Simulation summary

r²SCAN predicts that a (010) slab of As4Br2Cl4F7ORb3 (P1) has a surface energy of 0.08 J/m2. r²SCAN+U gives Cu2O5Sr3 (Immm) a volume of 14.0 Å³/atom. r²SCAN+rVV10 predicts that NaO2Sb (Pca21) has a density of 4.41 g/cm³, an energy above competing phases of 21 meV/atom and a cohesive energy of 4.04 eV/atom. r²SCAN+rVV10 gives a (01-1) slab of F2OSb (P-1) a surface energy of 0.18 J/m2. r²SCAN predicts that LuSb3O6 (Pc) has a volume of 15.2 Å³/atom. HSE gives HfTa6TeO20 (P-4m2) a formation energy of -2.69 eV/atom. r²SCAN predicts that Bi12Ga4Rb4SnZn6 (I-43m) (ISPIN = 1) has a density of 7.15 g/cm³ and a cohesive energy of 2.17 eV/atom. r²SCAN+U with the gap of HSE06, with independent particles gives NiO2Pt (Pmna) a film's extinction coefficient k at 365 nm of 0.90 and a film's refractive index n at 365 nm of 3.10. HSE gives BiRhSe (P213) a calculated least direct gap of 1.02 eV. r²SCAN predicts that a (101) slab of Ge3MnNi2 (Pnma) has a work function of 4.63 eV. r²SCAN+rVV10 gives Ir2Ni2Rh (Cmcm) a ratio of the second-greatest to the greatest of the three principal plasma energies of 0.95, a share of sunlight that a flat surface absorbs of 23 %, a transmittance of daylight through a film 10 nm thick of 9 %, a plasmonic quality −ε1/ε2 at 633 nm of 0.69, a reflectance at 633 nm of 77 % and a contrast of the reflectance between polarisations at 633 nm of 2 points. HSE predicts that pyrochlore Hf2La2O7 has a volume of 14.2 Å³/atom. r²SCAN+U gives MoBO3 (R-3c) (temperature: 300, grain: 20) (remark: without scattering by spins) a lattice thermal conductivity in its best direction at 300 K by the Boltzmann equation in r2SCAN+U of 39.10 W/(m K), a mean lattice thermal conductivity with one isotope of each element at 300 K by the Boltzmann equation in r2SCAN+U of 40.57 W/(m K), a lattice thermal conductivity along a at 300 K by the Boltzmann equation in r2SCAN+U of 39.10 W/(m K), a lattice thermal conductivity along b at 300 K by the Boltzmann equation in r2SCAN+U of 39.10 W/(m K) and a lattice thermal conductivity along c at 300 K by the Boltzmann equation in r2SCAN+U of 34.35 W/(m K). Boltzmann equation in PET-MAD, on a structure that the potential relaxed and DFT didn't gives AlF6LiMg (P-31c) (temperature: 300) a mean lattice thermal conductivity at 300 K by the Boltzmann equation in a learned potential of 7.77 W/(m K), a lattice thermal conductivity in its best direction at 300 K by the Boltzmann equation in a learned potential of 7.99 W/(m K), a lattice thermal conductivity in its worst direction at 300 K by the Boltzmann equation in a learned potential of 7.67 W/(m K), a ratio of the best direction's lattice thermal conductivity to the worst's at 300 K by the Boltzmann equation in a learned potential of 1.04, a mean lattice thermal conductivity with one isotope of each element at 300 K by the Boltzmann equation in a learned potential of 7.81 W/(m K) and a mean width of the phonons, as a share of their frequency, at 300 K by the Boltzmann equation in a learned potential of 1.80 %. G0W0 from r²SCAN predicts that Cu2GeLi (Fm-3m) has a lifetime of electrons at 2 eV by G0W0 of 22.5 fs, an inelastic mean free path of electrons at 2 eV by G0W0 of 16.6 nm, an inelastic mean free path of electrons at 5 eV by G0W0 of 3.8 nm, a lifetime of holes at 2 eV by G0W0 of 10.7 fs and an inelastic mean free path of holes at 2 eV by G0W0 of 5.0 nm. r²SCAN gives BC11Li2 (Pmm2) a shear modulus of 114 GPa and a Young's modulus of 272 GPa.